{"compound": "single W adatom on O-covered Ru(0001) (θ_O = 0.25 ML)", "method": "r²SCAN+rVV10", "remark": "the adatom is metastable, as it's lower once it enters or rearranges the surface; the slab's magnetism may be an artefact; the added element's arrangement is assumed", "nearest-neighbor O distance at the lowest-energy site [Å]": 1.81, "height h at the preferred adsorption site, above the top atom of the clean surface [Å]": 0.89, "Bader charge q in the most favorable site [e]": 2.17, "unsigned Hirshfeld spin moment of the adatom in its ground-state adsorption site [μB]": 0.00}
{"compound": "single Pt adatom on the uncovered wurtzite ZnO(101̄0) surface", "method": "r²SCAN+rVV10", "nearest-neighbor O distance at the saddle point of the minimum-barrier hop [Å]": 1.91, "height above the topmost atom of the clean surface at the saddle point of the lowest-barrier hop [Å]": 0.98, "net Bader charge at the saddle point of the lowest-energy hopping path [e]": -0.10, "absolute Hirshfeld spin moment of the adatom at the saddle point of the easiest hop [μB]": 0.00}
{"compound": "one Re atom adsorbed on the bare (0001) surface of α-Al₂O₃", "method": "r²SCAN+rVV10", "nearest-neighbor O distance at the lowest-energy site [Å]": 2.29, "height h at the preferred adsorption site, above the top atom of the clean surface [Å]": 1.81, "Bader charge q in the most favorable site [e]": 0.05, "unsigned Hirshfeld spin moment of the adatom in its ground-state adsorption site [μB]": 4.74}